Simulation summary

| Crystal | Symmetry | Method | Result |
|---|---|---|---|
| ordered W0.75Mo0.25 | Cm, No. 8 | r2SCAN | formation energy 0.00 eV/atom |
| GaNi2Ta2 | Cmmm, No. 65 | r2SCAN | Ta 5d projected DOS at the Fermi level (states/eV per Ta atom) 0.74; Ni 3d projected DOS at the Fermi level (states/eV per Ni atom) 0.41; Ga 4s projected DOS at the Fermi level (states/eV per Ga atom) 0.055; Ga 4p projected DOS at the Fermi level (states/eV per Ga atom) 0.21 |